Within r²SCAN, Zn3AgBa2Ge4 (space group P-4m2) is found to have a volume of 22.0 Å³/atom.
Al3IrMg2 (space group R-3m) was studied in r²SCAN, where its mean Bader charge (Mg) equals 1.59 e, its mean Bader charge (Ir) equals -5.40 e and its mean Bader charge (Al) equals 0.74 e.
Ag6ZnGa8 (space group R-3) was studied in r²SCAN, where its plasma frequency equals 4.70 eV, its rms Fermi velocity equals 7.64 ×10⁵ m/s, its resistivity times mean free path equals 17.9 ×10⁻¹⁶ Ω m², its lowest plasma frequency equals 4.54 eV, its highest plasma frequency equals 4.78 eV and its resistivity times mean free path along best axis equals 17.6 ×10⁻¹⁶ Ω m².
Within r²SCAN, Rh3Fe5 (space group Im-3m) (remark: metallic, and in good metals electrons carry most of the heat) is found to have an electronic thermal conductivity by Wiedemann Franz at 300 K (PBEsol) of 170 W/(m K), a bulk over shear modulus of 2.00, a longitudinal sound speed of 6.11 km/s, a transverse sound speed of 3.35 km/s, a mean sound speed of 3.73 km/s, a Debye temperature of 472 K and a minimum lattice thermal conductivity of 1.3 W/(m K).
Within r²SCAN, K3Ag4F12 (space group Im-3) is found to have a nearest neighbours (Ag–F) of 2.13 Å and a nearest neighbours (K–F) of 2.89 Å.
Within r2SCAN+rVV10, MnCe2Tl3Se6 (space group C2/m) is found to have a states at Fermi level with spin-orbit coupling of 0.93 per eV per atom.
Within r2SCAN+rVV10, CdH2S2O8 (space group P2_1/c) is found to have a calculated least direct gap of 5.14 eV.
Within r²SCAN, ScCuSe2 (space group P2/m) is found to have a formation energy of -1.29 eV/atom.
NaClF4 (space group I-4m2) was studied in r²SCAN, where its electron density of states mass equals 5.9 m_e, its effective density of conduction states at 300 K equals 3.6e+20 per cm³, its distance to the next conduction band equals 0.14 eV, its hole mass equals 25 m_e, its hole density of states mass equals 24 m_e and its effective density of valence states at 300 K equals 3e+21 per cm³.
ScZrPtCu (space group F-43m) was studied in r²SCAN, where its plasma frequency equals 3.57 eV, its rms Fermi velocity equals 3.25 ×10⁵ m/s and its resistivity times mean free path equals 13.4 ×10⁻¹⁶ Ω m².
Within HSE, Cu2TeSe3 (space group Cc) is found to have a calculated least direct gap of 1.50 eV, a calculated band gap with spin-orbit coupling of 0.98 eV and a calculated least direct gap with spin-orbit coupling of 1.37 eV.
Within r²SCAN, Na3P (space group P6_3cm) is found to have a hole mass (in the ab plane) of 1.6 m_e and a hole mass (along c) of 5.8 m_e.